Calculated properties

C16H18Cs2N4O12V2 (P-1) / r2SCAN+rVV10 / mean force-constant self-term for Cs: 36 N/m / mean force-constant self-term for V: 734 N/m / mean force-constant self-term for C: 797 N/m / mean force-constant self-term for O: 396 N/m / mean force-constant self-term for N: 612 N/m / mean force-constant self-term for H: 241 N/m
defect chalcopyrite CdAl2Te4 (I-4) / r2SCAN+rVV10 / mean force-constant self-term for Cd: 77 N/m / mean force-constant self-term for Al: 135 N/m / mean force-constant self-term for Te: 110 N/m
SD-Li2PO2N / DFT (r2SCAN) / mean force-constant self-term for Li: 77 N/m / mean force-constant self-term for P: 911 N/m / mean force-constant self-term for O: 325 N/m / mean force-constant self-term for N: 463 N/m
Au3P11 (Cm) / DFT (r2SCAN) / mean force-constant self-term for Au: 67 N/m / mean force-constant self-term for P: 202 N/m
BaZn2(BO3)2 (P-1) / DFT (r2SCAN) / mean force-constant self-term for Ba: 91 N/m / mean force-constant self-term for Zn: 192 N/m / mean force-constant self-term for B: 614 N/m / mean force-constant self-term for O: 320 N/m
Sr4As2Te (Fd-3m) / r2SCAN+rVV10 / mean force-constant self-term for Sr: 70 N/m / mean force-constant self-term for As: 84 N/m / mean force-constant self-term for Te: 55 N/m
Ca2AlNbO6 (P21/c) / DFT (r2SCAN) / mean force-constant self-term for Ca: 120 N/m / mean force-constant self-term for Al: 284 N/m / mean force-constant self-term for Nb: 523 N/m / mean force-constant self-term for O: 216 N/m
La3Au3Bi4 (I-43d) / r2SCAN+rVV10 / mean force-constant self-term for La: 86 N/m / mean force-constant self-term for Au: 84 N/m / mean force-constant self-term for Bi: 98 N/m
MgZrN2 (R-3m) / DFT (r2SCAN) / mean force-constant self-term for Mg: 122 N/m / mean force-constant self-term for Zr: 309 N/m / mean force-constant self-term for N: 204 N/m
Ba3SeS2 (P-3m1) / r2SCAN+rVV10 / mean force-constant self-term for Ba: 71 N/m / mean force-constant self-term for Se: 64 N/m / mean force-constant self-term for S: 59 N/m
Ca2Pt2Ga (C2/c) / DFT (r2SCAN) / mean force-constant self-term for Ca: 70 N/m / mean force-constant self-term for Pt: 118 N/m / mean force-constant self-term for Ga: 112 N/m
kieserite-type MgSeO4·H2O (C2/c) / DFT (r2SCAN) / mean force-constant self-term for Mg: 163 N/m / mean force-constant self-term for H: 249 N/m / mean force-constant self-term for Se: 995 N/m / mean force-constant self-term for O: 340 N/m